orthorhombic TaBa2O5 (Pnma) by r2SCAN shifted to the HSE06 gap → static index of refraction (electronic only) 2.13, optical dielectric constant 4.55, refractive index n (λ = 589 nm) 2.42, optical anisotropy Δn in the long-wavelength limit 0.301, birefringence (λ = 589 nm) 0.605, direct optical absorption onset E_onset at 1 μm⁻¹ 2.34 eV
cubic GaRhRuGe (F-43m) by r2SCAN meta-GGA → electron occupation of the 4p subshell per gallium atom 2.0, occupied Ga 4p band centre relative to E_F -5.13 eV, electron occupation of the 4s subshell per germanium atom 1.3, occupied Ge 4s band centre relative to E_F -10.16 eV, electron occupation of the 4p subshell per germanium atom 2.5, occupied Ge 4p band centre relative to E_F -5.33 eV
hexagonal Bi3Ba10Sb3 (P-62m) by r2SCAN+rVV10 → first-order pressure coefficient of the electronic gap 78.3 meV/GPa, theoretical slope of E_g versus the natural logarithm of volume -2.03 eV, theoretical direct-gap volume deformation potential a_V -0.34 eV, volume scaling exponent of the magnetic moment 0.05, bulk modulus B 25.9 GPa
monoclinic Cr3O8 (C2/m) by r2SCAN+U+rVV10 → maximum spin moment within an atomic sphere 1.63 μB
triclinic C12H16ClCuN4O5 (P-1) by r2SCAN+rVV10 → Cl quadrupolar coupling magnitude 1.85 MHz, highest nuclear quadrupole resonance frequency of chlorine 1.03 MHz
orthorhombic SnCe2S5 (Pbam) by r2SCAN meta-GGA → J_s 0.13 T, spin polarisation at the Fermi level 82 %
LaMg2PtAu (I4mm) by r2SCAN meta-GGA → E_form -0.8 eV per atom
1T-lithium vanadium disulfide by r2SCAN meta-GGA → ρ 3.21 g/cc
tetragonal NiVNb6 (I4/mmm) by r2SCAN meta-GGA → E_form 0.0 eV per atom
rhombohedral NbLi6RbO6 (R-3m) by r2SCAN meta-GGA → average volume per atom 10 Å³/atom
tetragonal stannic fluoride (I4/mmm) by r2SCAN+rVV10 → in-plane electron effective mass m*_ab 0.53 mₑ, effective electron mass in the c direction 0.66 mₑ
orthorhombic SnZrSe3S (Pmn21), 119Sn Mössbauer spectrum by r2SCAN+rVV10 → Sn IS vs. CaSnO3 or SnO2 1.34 mm/s, nuclear quadrupole splitting of Sn -0.26 mm/s, V_zz(Sn) 3.05 ×10²¹ V/m², η of the EFG at Sn 0.28